First-principles data

Dilute-limit Cu incorporation in rhombohedral Zr2CN (R-3m) was studied in r2SCAN, where its heat of solution of Cu equals 2.10 eV, its heat of solution of Cu at saturation equals 2.16 eV, its change of volume by one atom of Cu equals 10.7 Å³ and its excess of the heat at saturation over that from the element equals 0.06 eV.

Dilute-limit Cu incorporation in rhombohedral Hf4N3 (R3m) was studied in r2SCAN, where its heat of solution of Cu equals 1.82 eV, its heat of solution of Cu at saturation equals 2.03 eV, its change of volume by one atom of Cu equals -1.3 Å³ and its excess of the heat at saturation over that from the element equals 0.21 eV.

Dilute-limit Cu incorporation in orthorhombic FeIr2 (Immm) was studied in r2SCAN, where its heat of solution of Cu equals 0.23 eV, its heat of solution of Cu at saturation equals 0.23 eV, its change of volume by one atom of Cu equals -1.9 Å³ and its excess of the heat at saturation over that from the element equals 0.00 eV.

Within r2SCAN, dilute-limit Cu incorporation in hexagonal pentaniobium trisilicide (P6_3/mcm) is found to have a heat of solution of Cu of 0.65 eV, a heat of solution of Cu at saturation of 0.72 eV, a change of volume by one atom of Cu of -0.1 Å³ and an excess of the heat at saturation over that from the element of 0.07 eV.

Within r2SCAN, dilute-limit Cu incorporation in monoclinic FeCo6 (C2/m) is found to have a heat of solution of Cu of 0.37 eV, a heat of solution of Cu at saturation of 0.37 eV, a change of volume by one atom of Cu of -0.2 Å³ and an excess of the heat at saturation over that from the element of 0.00 eV.

A dilute Cu solute in Fe2As (P4/nmm) was studied in r2SCAN, where its heat of solution of Cu equals 0.01 eV, its heat of solution of Cu at saturation equals 0.01 eV, its change of volume by one atom of Cu equals 0.3 Å³ and its excess of the heat at saturation over that from the element equals 0.00 eV.

Dilute-limit Cu incorporation in orthorhombic Ti3C (Immm) was studied in r2SCAN, where its heat of solution of Cu equals 1.25 eV, its heat of solution of Cu at saturation equals 1.60 eV, its change of volume by one atom of Cu equals -5.9 Å³ and its excess of the heat at saturation over that from the element equals 0.35 eV.

Dilute-limit Cu incorporation in rhombohedral YZrN2 (R-3m) was studied in r2SCAN, where its heat of solution of Cu equals 1.66 eV, its heat of solution of Cu at saturation equals 1.66 eV, its change of volume by one atom of Cu equals -3.2 Å³ and its excess of the heat at saturation over that from the element equals 0.00 eV.

Within r2SCAN, a dilute Cu solute in TiCr2 (Fd-3m) is found to have a heat of solution of Cu of 0.77 eV, a heat of solution of Cu at saturation of 1.12 eV, a change of volume by one atom of Cu of 0.4 Å³ and an excess of the heat at saturation over that from the element of 0.35 eV.

Within r2SCAN, dilute-limit Cu incorporation in rhombohedral MgZr2N (R-3m) is found to have a heat of solution of Cu of 0.63 eV, a heat of solution of Cu at saturation of 1.04 eV, a change of volume by one atom of Cu of -8.4 Å³ and an excess of the heat at saturation over that from the element of 0.41 eV.